{"compound": "Zn20.6Ga11.5W7.5O60.4 glass", "method": "DFT-r2SCAN", "remark": "a learned potential made the glass", "low-frequency dielectric constant": 12.855}
{"compound": "Al25.9Si9.7Sr3.1O61.3 glass", "method": "DFT-r2SCAN", "remark": "a learned potential made the glass", "low-frequency dielectric constant": 7.870}